DFT results

[detailed balance with unit sticking on optB88-vdW//rev-vdW-DF2] CH3CHO adsorbed on the Al-terminated NiAl(100) surface (remark: the same calculation in rev-vdW-DF2 missed its lab check on binding energies): desorption rate constant at 200 °C, log10(k/s⁻¹) = -8.8, desorption rate constant at 300 °C, log10(k/s⁻¹) = -4.1, desorption rate constant at 400 °C, log10(k/s⁻¹) = -0.9